First-principles data

Compound & Space group & System & Method & Remark & Result \\
\hline
BaSWO6 & P3, trigonal & - & DFT-PBEsol & without LO-TO splitting & top optical phonon 977 cm⁻¹ \\
PbZn3Te4 & P-43m & - & hybrid DFT (HSE06) & - & computed band gap 0.56 eV \\
Cd5PbSSe5 & R3, rhombohedral & - & DFT-PBEsol & - & elastic constant C13 42.06 GPa; elastic constant C33 57.60 GPa; elastic constant C44 9.79 GPa; Poisson's ratio (Hill average) 0.408; longitudinal speed of sound in a polycrystal 3.242 km/s; transverse speed of sound in a polycrystal 1.277 km/s \\
SnGeSi4 & P3m1 & - & PET-OMAD-S (machine-learned potential) & - & volume 22.6 Å³ per atom \\
Na2CsNbO4 & I-42m, tetragonal & -2% isotropic strain within the (001) plane & HISS & - & volume 17.6 Å³ per atom \\
Nb3Rh & Fm-3m & - & HISS & - & lowest optical phonon at the zone centre (negative if imaginary) 180.9 cm⁻¹ \\
Cu2Ga2TeS3 & C2, monoclinic & - & DFT (r2SCAN) & - & mean electron mass 0.15 electron masses \\
CsLiCdO2 & C2/m & - & r2SCAN+rVV10 & - & volume 16.6 Å³ per atom \\
Cu2GaAlO2Se2 & C2, monoclinic & - & DFT-PBEsol & - & computed band gap 0.00 eV \\
Rb2HfCl4Br2 & I4/mmm & - & DFT-PBEsol & without LO-TO splitting & top optical phonon 312 cm⁻¹ \\
BaPtSb2 & P2/m, monoclinic & - & MS2 & - & density of states within about 0.2 eV of the Fermi level 0.159 states/eV per atom; mean Fermi velocity 5.498 10⁵ m/s \\
LaPdZnGe2 & I-4m2 & +1% biaxial strain in the (110) plane & BEEF-vdW & - & computed band gap 0.00 eV \\
Ba3Ti2O7 & Fmm2, orthorhombic & at 2.5 GPa & DFT (r2SCAN) & - & static permittivity 51.1 \\
LuGeTe & P4/nmm & on the lattice of ScGeTe & DFT-PBEsol & - & resistivity at 300 K 24.0 μΩ cm \\
Sn5Si2C & P3m1, trigonal & - & DFT (r2SCAN) & without LO-TO splitting & top optical phonon 688 cm⁻¹ \\
BaLaCu2Bi2 & P-3m1, trigonal & - & DFT (r2SCAN) & - & density 7.985 g/cm³; mean distance to the nearest neighbour 2.927 Å; lattice constant a 4.597 Å; lattice constant c 9.333 Å; mean distance from the Cu site to its 3 nearest neighbours 2.679 Å \\